[TASK] N_O defect near the interface between amorphous HfO2 and the amorphous InGaZn4O7 beneath it, 6.7 Å into the amorphous InGaZn4O7 from interface 1 (remark: one site in one model; a metastable level in HSE06; the glass itself may hold the carrier; includes a wider rearrangement of the stack; the same calculation in HSE06 missed its lab check): Fermi level above the amorphous InGaZn4O7 VBM at which charge states +1 and 0 have equal formation energy = 0.76 eV